Computed values

[DFT-PBEsol] Cs₃Ba₇N (P4/mbm): rigidity modulus = 2 GPa, modulus of elasticity = 5 GPa